At the r²SCAN+rVV10 level, the 121Sb Mössbauer spectrum of La₆SbAs₃P₂ (C2/m) shows an isomer shift against InSb (Sb) of 0.92 mm/s, a quadrupole coupling (Sb) of 0.29 mm/s, a field gradient Vzz (Sb) of -0.66 ×10²¹ V/m² and a field gradient's asymmetry (Sb) of 0.75. At the DFT-r2SCAN level, SrCu₂Se₂ (P3̄m1) shows an energy above hull of 68 meV/atom, a cohesive energy of 3.91 eV/atom and a density of 5.88 g/cm³. According to DFT-r2SCAN, Ca₂AlRhO₆ (P2₁/c) has a mean Bader charge (Ca) of 1.60 e, a mean Bader charge (Al) of 2.60 e, a mean Bader charge (Rh) of 1.80 e and a mean Bader charge (O) of -1.27 e. According to r²SCAN+U, CrVMo₂O₆ (R3) has a distance to the next valence band of its spin of 0.00 eV. At the DFT-r2SCAN level, Ba₂PtAg₃In₄ (P4̄m2) shows a mean Bader charge (Ba) of 1.31 e, a mean Bader charge (Pt) of -1.17 e, a mean Bader charge (Ag) of -0.63 e and a mean Bader charge (In) of 0.11 e. According to r²SCAN+rVV10, La4Se2Cl3 (P-3m1) has a computed band gap of 0.00 eV. According to DFT-HSE06, Na2AmSe3 (C2/m) has a computed gap of one spin of 4.19 eV. At the DFT-r2SCAN level, Mn₂RuAl (F4̄3m) (remark: metallic, and in good metals electrons carry most of the heat) shows a bulk over shear modulus of 1.87, a longitudinal sound speed of 5.95 km/s, a transverse sound speed of 3.33 km/s, a mean sound speed of 3.70 km/s, a Debye temperature of 459 K and a minimum lattice thermal conductivity of 1.2 W/(m K). At the r²SCAN+rVV10 level, CeTe₂Br₂ (C2/m) shows an electron effective mass of 1.40 electron masses. At the DFT-r2SCAN level, Sr₂Pd₃Ga₅ (Ibam) shows a field gradient Vzz (Sr) of 0.87 ×10²¹ V/m², a field gradient's asymmetry (Sr) of 0.59, a quadrupole coupling size (Sr) of 6.41 MHz and a highest NQR line (Sr) of 1.04 MHz. According to r²SCAN+U, Sr₄MnFe₃O₁₂ (Im3̄m) has a volume of 11.4 Å³ per atom. At the DFT-r2SCAN level, Y₃PdAl₅ (P6̄2m) shows a nearest neighbours (Pd–Al) of 2.73 Å, a nearest neighbours (Al–Al) of 2.75 Å and a nearest neighbours (Y–Pd) of 2.90 Å. According to DFT-r2SCAN, CrGa₂Al₈ (C2/m) has a nearest neighbours (Al–Al) of 2.73 Å, a nearest neighbours (Cr–Al) of 2.74 Å and a nearest neighbours (Ga–Al) of 2.74 Å. According to DFT-r2SCAN, NbW₃ (Fm3̄m) has a permittivity at 633 nm (ε1) of -4.6 and a permittivity at 633 nm (ε2) of 23. According to DFT-r2SCAN, Mg₂PtIn₈ (P4/mmm) has a nearest neighbours (Pt–In) of 2.79 Å, a nearest neighbours (In–In) of 3.17 Å and a nearest neighbours (Mg–In) of 3.21 Å. At the r²SCAN+rVV10 level, C₁₄H₁₂N₂O₆Zn (C2/c) shows a formation energy of -0.40 eV per atom. According to DFT-r2SCAN, Mg₂Rh₃As (R3̄m) (remark: metallic, and in good metals electrons carry most of the heat) has a bulk over shear modulus of 2.38, a longitudinal sound speed of 5.61 km/s, a transverse sound speed of 2.91 km/s, a mean sound speed of 3.26 km/s, a Debye temperature of 386 K and a minimum lattice thermal conductivity of 1.0 W/(m K). According to DFT-r2SCAN, LaAgZn₁₁ (C2/m) has a volume of 16.1 Å³ per atom. According to DFT-r2SCAN, CuAu₈In₂ (Immm) has a unscreened plasma energy of free electrons of 7.22 eV, a least unscreened plasma energy over polarisations of 6.79 eV, a plasmonic quality −ε1/ε2 at 633 nm of 1.6, a sunlight absorbed by an opaque piece of 21 %, a daylight through a 10 nm film of 38 % and a width of hyperbolic range of 0.00 eV. According to DFT-r2SCAN, SrPd(PO₄)₂ (P3̄) has a bulk modulus of 68 GPa. According to DFT-HSE06, RbGe₂VCl₈ (P1̄) has a computed band gap of 2.38 eV. At the DFT-r2SCAN level, Y₄MnOSe₆ (P6₃mc) shows an electron density of states mass of 4.6 m_e, an effective density of conduction states at 300 K of 2.5e+20 per cm³, a distance to the next conduction band of its spin of 0.00 eV, a hole mass of 2.2 m_e, a hole density of states mass of 5.3 m_e and an effective density of valence states at 300 K of 3.1e+20 per cm³. According to DFT-HSE06, RhTiRuO₆ (P3̄1c) has a computed least direct gap of 1.24 eV. At the DFT-r2SCAN level, PbBi₂Te₂Se₂ (R3̄m) shows a r2SCAN gap without the coupling of 0.60 eV.